DFT results

low-density a-InGaZnO4 (ρ = 5.53 g/cm³), Ga atom (bonded to 5 O; 3.65 Å from the defect) at interstitial H (charge -1; as H on metal; nearest metals Ga at 1.7 Å, Zn at 1.8 Å, Zn at 2.1 Å, Zn at 3.3 Å and Ga at 3.7 Å) by HSE06 on r²SCAN geometries (remark: such values missed their lab check; a learned potential made the glass; usually not the lowest form at this charge; includes a lasting rearrangement of the glass) -> C_Q (e²qQ/h) of ⁷¹Ga -26.1 MHz